ωB97X-D3(BJ) predicts that the gas-phase oxidative addition Ru(Me-amd)2(CO) + CH3CH2I → Ru(Me-amd)2(C2H5)I(CO) (Me-amd: N,N'-dimethylacetamidinate) has a Hirshfeld charge on the Ru in the first reactant of 0.47 e, a C-I distance (reacting bond in the second reactant) of 2.13 Å, a C-I Mayer bond order (reacting bond in the second reactant) of 1.03 and a Hirshfeld charge on the C at the reaction site in the second reactant of -0.08 e.

ωB97X-D3(BJ) gives the gas-phase oxidative addition RuCl4 + CH3CH2I → Ru(C2H5)Cl4I (remark: a ground state's spin is unsure) a Hirshfeld charge on the Ru in the first reactant of 0.51 e.